Calculated properties

Task: estimate the r²SCAN+rVV10 result for Mg and Sn co-doped wurtzite AlN (8.33% and 8.33% of cation sites, respectively) (cell and ions relaxed to zero stress, single Al40Mg4Sn4N48 SQS cell).
Answer: low-frequency dielectric constant for E ⊥ c, clamped cell 8.21 and static dielectric tensor component ε33 at fixed strain 9.93

Task: estimate the r²SCAN result for an O atom (bonded to 2 In, 1 Ga and 1 Zn; 2.93 Å from the defect) at an O vacancy holding two H (charge 0; as two H on metals; the missing O was bonded to 3 In; nearest metals In at 1.9 Å, In at 2.2 Å, In at 2.3 Å, Zn at 2.9 Å and Zn at 3.2 Å) in amorphous In-Ga-Zn-O (In:Ga:Zn = 4:2:3) (remark: not checked against measurements; a learned potential made the glass; with the core hole its sign may differ).
Answer: initial-state ΔBE(O 1s) vs. the O mean in the defect-free film 0.15 eV and change in the atom's initial-state O 1s binding energy on introducing the defect -0.14 eV